First-principles data

- triclinic ZnGa2Se2Te2 [#1]: r2SCAN+D3(BJ)-ATM mean electronic relative permittivity 7.929, long-wavelength refractive index (mean over directions) 2.816
- monoclinic AgCNS [#15]: BLYP mean electronic relative permittivity 4.803, long-wavelength refractive index (mean over directions) 2.192
- trigonal TiSi2C3 [#156]: DFT (PBEsol) (remark: doubtful) mean electronic relative permittivity 11.48, long-wavelength refractive index (mean over directions) 3.389
- orthorhombic ordered YSc0.5In0.5N2 [#47]: DFT (PBEsol) (remark: doubtful) mean electronic relative permittivity 11.16, long-wavelength refractive index (mean over directions) 3.341
- tetragonal Rb2KTcO4 [#82], at 10 GPa: DFT (PBEsol) (remark: doubtful) mean electronic relative permittivity 3.847, long-wavelength refractive index (mean over directions) 1.962
- tetragonal PbSiS4 [#82]: DFT (PBEsol) (remark: doubtful) mean electronic relative permittivity 8.300, long-wavelength refractive index (mean over directions) 2.881
- monoclinic ordered Fr2KI2.5Br0.5 [#12]: DFT (PBEsol) mean electronic relative permittivity 2.954, long-wavelength refractive index (mean over directions) 1.719
- orthorhombic SeO2 [#19]: AM05 mean electronic relative permittivity 3.980, long-wavelength refractive index (mean over directions) 1.995 [measured: SeO2 (P42/mbc): refractive index 1.76 (at 589 nm)]
- In2GaAl2N5 [I-4m2]: DFT (PBEsol) (remark: doubtful) mean electronic relative permittivity 6.469, long-wavelength refractive index (mean over directions) 2.543
- LiCd2GaTe4 [I-42m]: DFT (PBEsol) (remark: doubtful) mean electronic relative permittivity 8.099, long-wavelength refractive index (mean over directions) 2.846
- Si2GeO6 [Cc]: r2SCAN+D3(BJ)-ATM mean electronic relative permittivity 2.536, long-wavelength refractive index (mean over directions) 1.592
- tetragonal Ga4NPSbAs [#82]: DFT (PBEsol) (remark: doubtful) mean electronic relative permittivity 14.06, long-wavelength refractive index (mean over directions) 3.750
- tetragonal MgLa2SiO6 [#87]: r2SCAN+D3(BJ)-ATM mean electronic relative permittivity 4.372, long-wavelength refractive index (mean over directions) 2.091, birefringence (extraordinary less ordinary index) 0.030
- monoclinic LaAuS2O [#4]: DFT (PBEsol) (remark: doubtful) mean electronic relative permittivity 7.264, long-wavelength refractive index (mean over directions) 2.695
- monoclinic Y2S3 [#12]: DFT (r2SCAN) mean electronic relative permittivity 5.415, long-wavelength refractive index (mean over directions) 2.327 [measured: Y2S3 (P21/m): refractive index 2.61 (at 589 nm, only one index listed)]
- PbLaKSeTe2 [Cmcm]: DFT (PBEsol) (remark: doubtful) mean electronic relative permittivity 8.423, long-wavelength refractive index (mean over directions) 2.902